Within PBEsol, polar orthorhombic (Pca21) ZrO2 with Y on 6.25% of the cation sites and compensating vacancies on 1.56% of the O sites ((001) film at 0% biaxial strain, one quasi-random Zr30Y2O63 cell, single domain, axis 1 the long one and 3 along the polarization as counted from fluorite) (remark: not checked against measurements) is found to have an effective piezoelectric coefficient d33,f of a clamped film along the film normal of -3.89 pm/V. scandium-doped ZrO₂ in the polar Pca2_1 phase, Sc on 6.25% of cation sites with compensating V_O on 1.56% of O sites (Zr₃₀Sc₂O₆₃ SQS (one configuration), (111) film, in-plane strain 0% biaxial, single domain, long axis labelled 1, polarization axis labelled 3 with its sense taken from the fluorite parent) was studied in r2SCAN+rVV10 (remark: not checked against measurements), where its effective piezoelectric coefficient d33,f of a clamped film along the film normal equals -1.50 pm/V.